DFT results

Crystal; Space group; Functional; Result
MnInO3 (indium manganite); P21/m, #11; r2SCAN+U; "mean Bader basin volume (Mn) 9.4 Å³; mean Bader basin volume (In) 11.8 Å³; mean Bader basin volume (O) 12.6 Å³"
K3Ti(O2)2F3; Cmcm, #63; r²SCAN; "mean Bader basin volume (K) 19.1 Å³; mean Bader basin volume (Ti) 6.7 Å³; mean Bader basin volume (O) 14.5 Å³; mean Bader basin volume (F) 15.6 Å³"
Y2MnPt3Ge4; P-4m2; r²SCAN; "mean Bader basin volume (Y) 15.5 Å³; mean Bader basin volume (Mn) 12.8 Å³; mean Bader basin volume (Pt) 23.9 Å³; mean Bader basin volume (Ge) 16.9 Å³"
Sr4Cu3Ag; Pmm2, #25; r²SCAN; "mean Bader basin volume (Sr) 23.8 Å³; mean Bader basin volume (Cu) 33.2 Å³; mean Bader basin volume (Ag) 38.1 Å³"